Calculated properties

Compound	Space group	Functional	Energy of formation [eV/atom]
calcium zirconium nitride (CaZr₂N₃)	Immm	DFT (r2SCAN)	-1.6
C8H18ClLiN2O4	Fdd2	r²SCAN+rVV10	-0.5
thallium cerium selenide (TlCe₂Se₆)	Immm	r²SCAN+rVV10	-1.4
titanium vanadium sulfide (TiV₂S₄)	C2/m	DFT (r2SCAN)	-1.4
tantalum telluride (Ta₂Te)	C2/m	DFT (r2SCAN)	-0.2
C2H6N2O	P21/c	r²SCAN+rVV10	-0.4
triclinic calcium arsenate fluoride apatite	-	DFT (r2SCAN)	-2.6
Pb₂SnGeS₅	Cmc2₁	r²SCAN+rVV10	-0.5
niobium vanadium carbide (Nb₂VC₂)	C2/m	DFT (r2SCAN)	-0.6
CuPdAsO₆	P3̄1c	DFT (r2SCAN)	-0.7
LiTa4O8	Cm	DFT (r2SCAN)	-2.8
Ag₃SbI₂Cl₆	C2/m	r²SCAN+rVV10	-0.7
copper plutonium chloride (CuPuCl₄)	C2/c	r²SCAN+rVV10	-1.8
Y₆RuBi₂ intermetallic	P6̄2m	r²SCAN+rVV10	-0.7
C₃H₂AgN₃O₂	P2₁/c	r²SCAN+rVV10	-0.1
Zr6Rh7Ga16	Fm-3m	DFT (r2SCAN)	-0.7